crystal & space group & functional & charge neutrality level above the VBM [eV] \\
\hline
In2ClF & Pmc21 & an estimate of the branch point (r2SCAN+rVV10) & -0.17 \\
wurtzite cadmium monosulfide & P6$_{3}$mc, No. 186 & an estimate of the branch point (r2SCAN+rVV10) & 1.46 \\
In$_{5}$Zn$_{2}$Mg$_{3}$N$_{5}$S$_{5}$ & Pmc2$_{1}$, No. 26 & an estimate of the branch point (r2SCAN) & 1.58 \\